Calculated properties

1. wurtzite ZnO (P63mc), Ge on Zn's site, charge +2, atom: Zn with 4 O at 1.93 to 2.11 Å, 3.3 Å from the defect: r²SCAN ground-state Bader charge of Zn 1.28 e, Δq_Bader(Zn) relative to the pristine bulk 0.01 e
2. clean amorphous InGaZnO₄, surface Zn atom (bonded to 3 O; 1.4 Å below the adsorbate-free surface's top heavy atom) beside reacted H2O (split into OH (on Ga and In) and H (on O)), coverage = 0.86/nm2: r²SCAN on r²SCAN+rVV10 geometries (remark: one small patch, and a learned potential made the glass; other products may be lower) Bader charge on Zn in the ground state 1.28 e, Bader charge of Zn with the core hole (hole charge included) 1.87 e